Simulation summary

orthorhombic RhSi (#62), Ti_Si defect | PBEsol + defect scattering theory (remark: not checked against measurements; only the initial slope, as a whole at.% may add far less) | residual resistivity in the dilute limit (averaged over directions) 79.8 μΩ cm per at.%
ligand-exchange intermediate for Al(CH₃)₂Cl(g) + AlI₃(g) → Al(CH₃)₂I(g) + AlClI₂(g), in the singlet state, with the new bonds and those yet to be cleaved | ωB97M-V//ωB97X-D3(BJ) (remark: not checked against measurements) | enthalpy at 298 K relative to the separated reactants -118.9 kJ/mol
GaAs, Siᵢ defect | r2SCAN with HSE06 band edges (remark: a lower state may be missing; the guest may have taken a host atom's site) | zero phonon line (hole capture at charge 0) 0.71 eV | relaxation energy (hole capture at charge 0) 0.69 eV
reaction Mo(N(CH3)2)3(NH)* → Mo(N(CH3)2)3N* + H* on Mo/N-terminated β-Mo2N(001) | optB88-vdW//rev-vdW-DF2 (remark: the same calculation in rev-vdW-DF2 missed its lab check) | activation barrier from the adsorbed reactant 0.99 eV
EtNH2 adsorbed on bare Ge(100), with buckled dimers (p(2×2)), adsorbed without dissociation, 0.78/nm² | rev-vdW-DF2//r2SCAN+rVV10 (remark: the same calculation in r2SCAN+rVV10 missed its lab check) | adsorption energy (negative if bound) -1.30 eV
fluorinated bixbyite-type Y₂O₃(111) with 3.1 F atoms/nm² in bridge sites, surface F atom (bonded to 3 Y; 0.2 Å below the surface's top heavy atom; one of 3 alike) | r2SCAN ΔSCF on r2SCAN+rVV10 geometries (remark: its lab check passed, but had no case like this) | core-level F 1s binding energy (from the vacuum level, calibrated to one measured line) 690.03 eV
a-InGaZnO₄ (low density, 4.75 g/cc), In atom (bonded to 5 O at 2.09 to 2.31 Å), non-defective cell, melt-quench realization 2 | HSE06 on r2SCAN geometries (remark: such values missed their lab check, which had only other elements; a learned potential made the glass) | quadrupole coupling C_Q of ¹¹⁵In -158 MHz
the aqueous cleavage of the Si-N bond of Si(SiH3)(NH2)2-NHSiH3 (a cluster model of silicon-rich nitride) by H3PO4, 3 further explicit waters, etchant at 1 mol/L, an alternative to the lowest path found, associative path | PBE0-D3(BJ)/SMD//B3LYP-D4 (remark: this method missed its lab check; rough, as a constrained structure stands in for a saddle; ωB97M-V's Si-N barriers are far below those from measured etch rates) | Gibbs energy barrier at 25 °C (largest rise from the reactants or any minimum reached first) 59.4 kJ/mol
the reaction COH* → CO* + H* on Si-terminated C49-TiSi2(021) (axes a < c < b) | r2SCAN+rVV10//rev-vdW-DF2 (remark: not checked against measurements) | reaction energy (each species adsorbed separately) -0.62 eV
single oxygen vacancy co-decorated with H and F near the amorphous Al₂O₃/amorphous InGaZnO₄ heterointerface, z = 1.5 Å into amorphous InGaZnO₄, with z = 0 at interface 1 | r2SCAN (remark: one site in one model; shallow levels aren't counted) | stable charge across the gap of amorphous InGaZnO4 2 e
OH-terminated amorphous SiO₂ (4.1 OH nm⁻²), (ethylcyclopentadienyl)(pyrrolyl)ruthenium adsorbed on a full inhibitor layer of bis(dimethylamino)dimethylsilane (bound by SiMe2(NMe2)2 + H* → SiC4H12N* + C2H7N; 2.1 per nm²), cell footprint 1.45 nm² | transition-state theory on r2SCAN+rVV10 (remark: not checked against measurements; one patch of a glass that a learned potential made; the slab has a lower form; with estimated vibrations) | Arrhenius activation energy of molecular desorption (250 °C) 0.56 eV | log10 of the prefactor of molecular desorption in s⁻¹ (250 °C) 18.0 | log10 of the rate constant of molecular desorption in s⁻¹ (150 °C) 11.2 | log10 of the rate constant of molecular desorption in s⁻¹ (250 °C) 12.5
C2 adsorbate on Ru(0001) | rev-vdW-DF2 | net Bader charge on the adsorbate -0.96 e | work function change on adsorption (one adsorbate per 1.02 nm²) 0.12 eV | highest harmonic wavenumber of the adsorbate 1224 cm-1